First-principles data

We ran r²SCAN on a Bi-on-Ge substitution (BiGe) (site 2 of 7) in monoclinic Ge7SSe3Te3 (space group Cm) (1 in 28) and found that its ΔE_sub is 0.56 eV.
We ran HSE06 on P substituting for S in Ag2HgGeS4 (space group I-42m) (1 in 16) (remark: doubtful: it includes the strain energy of another functional's geometry) and found that its ΔE_sub is 1.61 eV.
When a Pt-on-Cu substitution (PtCu) in tetragonal Au2CuIn2Sn (space group P-4m2) (1 in 4) is calculated with r²SCAN, the ΔE_sub is -0.36 eV.
We ran PET-OMat-S+D3(BJ) (machine-learned potential) on an As-on-N substitution (AsN) (next to 3 In and 1 Sc) in trigonal Sc2In3AlN6 (space group P31m) (1 in 18) and found that its ΔE_sub is 2.14 eV.
We ran r²SCAN+D3(BJ) on a substitutional Zr impurity (ZrSb) in rhombohedral antimony (1 in 54) and found that its ΔE_sub is 0.37 eV.
We ran r²SCAN on a Zn-on-Ga substitution (ZnGa) in tetragonal LaRhGa (space group P4/nmm) (1 in 8) and found that its ΔE_sub is 0.80 eV.
We ran r²SCAN+rVV10 on a Si-on-W substitution (SiW) (site 2 of 2) in gamma-tungsten trioxide (1 in 8) and found that its ΔE_sub is 3.56 eV.
When a Mg-on-Zn substitution (MgZn) (site 3 of 3) in wadsleyite-type zinc silicate (1 in 8) is calculated with r²SCAN+rVV10, the ΔE_sub is -3.01 eV.
When a Si-on-Ge substitution (SiGe) in full-Heusler FeCo2Ge (1 in 8) is calculated with GGA-PBEsol, the ΔE_sub is -0.81 eV.
When a Ga-on-Zn substitution (GaZn) (3-fold site) in triclinic Ca3RhZn3 (space group P-1) (1 in 12) is calculated with r²SCAN+SOC (remark: doubtful: it includes the strain energy of another functional's geometry), the ΔE_sub is -0.62 eV.
We ran HSE06 on an Y-on-Sc substitution (YSc) in triclinic BaScTe3 (space group P-1) (1 in 6) (remark: doubtful: it relaxed to a cell whose proportions differ from the given one's by over 8%) and found that its ΔE_sub is -0.61 eV.
When a Sb-on-Te substitution (SbTe) in trigonal MgZn3Se3Te (space group P3m1) (1 in 4) is calculated with GGA-PBEsol, the ΔE_sub is 1.32 eV.
When a Si-on-Ga substitution (SiGa) in trigonal In3GaAl4P8 (space group P3m1) (1 in 4) is calculated with MACE-MPA-0 (machine-learned potential), the ΔE_sub is 0.86 eV.
We ran r²SCAN on a Bi-on-Ge substitution (BiGe) (site 9 of 13) in rhombohedral Ge13Si3 (space group R3m) (1 in 39) and found that its ΔE_sub is 1.64 eV.
We ran HSE06+D3(BJ) on a Cl-on-S substitution (ClS) in trigonal W2SSeTe2 (space group P3m1) (1 in 4) and found that its ΔE_sub is 1.86 eV.
We ran MS-PBEl on an As-on-Se substitution (AsSe) in tetragonal NpOSe (space group P4/nmm) (1 in 8) (remark: doubtful: it includes the strain energy of another functional's geometry) and found that its ΔE_sub is 0.97 eV.